DFT results

- TaN [P-6m2], dissolved Si, rich limits set by the pure elements or spontaneous vacancies, ignoring other compounds: optB86b-vdW on r2SCAN geometries (remark: the same calculation in r2SCAN missed its lab check; may not be converged with the cell's size; this route is in doubt) equilibrium activation energy Q for diffusion via N vacancies in the Ta-rich limit, measured from its lowest-energy site 6.10 eV, activation energy for N-vacancy-mediated diffusion at equilibrium under N-rich conditions, referenced to the most stable site 13.57 eV